Simulation summary

[r2SCAN+D3(BJ)] La2Au4Ga3Sb in P-4m2: density of states within about 0.4 eV of the Fermi level = 0.453 states/eV per atom
[SCAN+rVV10] rhombohedral titanium tungsten carbide (Ti₄W₄C₅) in R3m, No. 160, Hf(Ti) (3-fold site), on 1 of 8 sublattice sites: density of states within about 0.4 eV of the Fermi level = 0.437 states/eV per atom